{"formula": "TaNbCN", "sg": "R3m", "xc": "r²SCAN", "remark": "doubtful: it includes the strain energy of another functional's geometry", "formation energy [eV per atom]": -0.95}
{"formula": "H4NBr", "sg": "P-43m", "xc": "PET-OMat-S (machine-learned potential)", "formation energy [eV per atom]": -0.62, "experimental value": "H4NBr (solid, Pm-3m): formation enthalpy = -270.8 kJ/mol, or -0.4678 eV/atom (298 K)"}
{"formula": "trigonal La3O6Y", "sg": "P3m1, No. 156", "xc": "DFT-LDA", "formation energy [eV per atom]": -3.82}
{"formula": "monoclinic ordered Ga0.5In0.5Sb", "sg": "Cm, No. 8", "xc": "GGA-PBE", "formation energy [eV per atom]": 0.02}
{"formula": "tetragonal ordered CsSn0.5Ge0.5Br3", "sg": "P4/m, No. 83", "xc": "GGA-PBE", "remark": "doubtful: it includes the strain energy of another functional's geometry", "formation energy [eV per atom]": -1.26}
{"formula": "rhombohedral ordered In1.5Ga0.5O3", "sg": "R-3, No. 148", "case": "R-3-ordered, unlike-pair fraction 50%", "xc": "GGA-PBEsol", "formation energy [eV per atom]": -1.71}
{"formula": "monoclinic ordered LiInSe0.5S1.5", "sg": "C2, No. 5", "xc": "AM05", "remark": "doubtful: it includes the strain energy of another functional's geometry", "formation energy [eV per atom]": -0.88}
{"formula": "rhombohedral As2GeS2Te2", "sg": "R3m, No. 160", "xc": "PET-OMat-S (machine-learned potential)", "remark": "doubtful: it includes the strain energy of another functional's geometry", "formation energy [eV per atom]": 0.11}